Simulation summary

When a neutral C interstitial in ZrCd3 (Pm-3m) (32-atom cell) is calculated with DFT (r2SCAN), the density of states within about 0.4 eV of the Fermi energy is 0.611 states/eV per atom.
We ran DFT-PBEsol on a neutral Au vacancy in Ba8RhAu2Cu (P2/m) (24-atom cell) and found that its density of states within about 0.4 eV of the Fermi energy is 0.770 states/eV per atom.
We ran DFT (r2SCAN) on a neutral Ge-on-Si antisite in Ge4Si (C2/m) (30-atom cell) and found that its average outward relaxation of the first-neighbor shell around the defect is 0.040 Å and its maximum atomic displacement in the host lattice is 0.040 Å.
When Sn incorporated on the Tl sublattice (Sn$_{Tl}$) in YPdTl (P31m) (site fraction 1/9) is calculated with DFT-PBEsol, the substitutional energy is -0.9 eV.
We ran DFT (LDA) on Ti$_2$InN(11$\bar{2}$0) surface (R$\bar{3}$m) (9.2 Å slab) and found that its density of states within about 0.2 eV of the Fermi energy is 0.592 states/eV per atom.
We ran DFT (r2SCAN) on Al substituting for Sn (site 3 of 8) in Sn8Ge7Si (P1) (1 in 16) and found that its lattice parameter along the a axis is 4.272 Å, its unit-cell edge length b is 7.460 Å, its cell length c is 14.82 Å, its average distance from the impurity site to the 4 nearest atoms is 2.536 Å and its relative change in mean atomic volume is -1.481 %.
When the (11-20) surface of RuCo5Ni (R3m) (3.8 Å film) is calculated with DFT-PBEsol, the density of states within about 0.2 eV of the Fermi energy is 1.564 states/eV per atom, the spin polarisation near the Fermi level is -60.18 % and the max. atomic spin moment m$_s$ is 1.937 μ_B.
We ran DFT (r2SCAN) on HfZr$_2$Cr$_2$N$_5$(010) surface (C2/m) (8.9 Å slab) and found that its density of states within about 0.2 eV of the Fermi energy is 0.249 states/eV per atom, its spin polarisation near the Fermi level is 14.54 % and its max. atomic spin moment m$_s$ is 3.156 μ_B.
When Rb incorporated on the Sr sublattice (Rb$_{Sr}$) (site 2 of 3) in Sr$_3$Mn$_2$FeO$_9$ (P3m1) (site fraction 1/9) is calculated with DFT (r2SCAN) (remark: doubtful), the density of states within about 0.4 eV of the Fermi energy is 0.221 states/eV per atom.
When a sheet of UO2F2 is calculated with DFT (r2SCAN), the calculated energy band gap is 2.8 eV.
When Ni incorporated on the Cu sublattice (Ni$_{Cu}$) in CsNpCuS$_3$ (Cmcm) (site fraction 1/6) is calculated with DFT-PBEsol (remark: doubtful), the substitutional energy is -0.1 eV.
When Co$_3$Zn$_2$Ge$_2$(0001) surface (R$\bar{3}$m) (12.9 Å slab) is calculated with TASK, the density of states within about 0.2 eV of the Fermi energy is 0.546 states/eV per atom.